First-principles data

The (131) surface of GeSiZr3 in #65 was studied in r²SCAN, where its E_surf equals 1.86 J/m².

The (031) surface of GaIn2Te4Tl in #23 was studied in r²SCAN+rVV10, where its E_surf equals 0.36 J/m².

Within r²SCAN, the (312) surface of Nb6AlSb in Pm-3 is found to have an E_surf of 2.12 J/m².

The (001) surface of BeFe2 in #140 was studied in r²SCAN, where its E_surf equals 2.82 J/m².

Within r²SCAN, the (011) surface of Au4Pb3 in #63 is found to have an E_surf of 0.48 J/m².

Within r²SCAN+rVV10, the (101) surface of HfMoSi in #62 is found to have an E_surf of 2.78 J/m².

Within r²SCAN+rVV10, the (010) surface of O4TeZn in #14 is found to have an E_surf of 1.29 J/m².

Within r²SCAN, the (114) surface of AgCuGeHgTe4 in #82 is found to have an E_surf of 0.34 J/m².